{"compound": "GaAl2As3", "space_group": "P3m1, #156", "method": "DFT (r2SCAN)", "mean atomic volume [Å3/atom]": 23}
{"compound": "SiSSe", "space_group": "C2/m", "method": "DD-r²SCANH", "calculated electronic band gap [eV]": 4.3}
{"compound": "BeAg2SnTe3Se", "space_group": "P1, #1", "method": "DFT (r2SCAN)", "formation energy per atom [eV atom⁻¹]": -0.3}
{"compound": "TaMo2CrO6", "space_group": "R3, #146", "method": "MS1", "remark": "doubtful: the run may have ended in a false, metastable or unconverged electronic or spin state", "DOS near EF (about ±0.2 eV) [states/eV per atom]": 0.443, "spin polarization near the Fermi level [%]": -2.60, "maximum local spin moment [Bohr magnetons]": 0.150}
{"compound": "BeMg3Te4", "space_group": "P-43m, #215", "method": "DFT (r2SCAN)", "formation energy per atom [eV atom⁻¹]": -0.9}
{"compound": "Ru3RhAl4", "space_group": "Pmmm, #47", "method": "MACE-MPA-0 (machine-learned potential)", "remark": "without LO-TO splitting", "highest optical phonon frequency at Γ [1/cm]": 328}
{"compound": "In3AlN3As", "space_group": "P3m1, #156", "method": "rMS-RPBEl", "mean atomic volume [Å3/atom]": 18}
{"compound": "τ-MnAl", "space_group": "P4/mmm", "system": "-0.8% biaxial strain in the (110) plane", "method": "DFT (r2SCAN)", "net magnetization [μB/atom]": 1.3}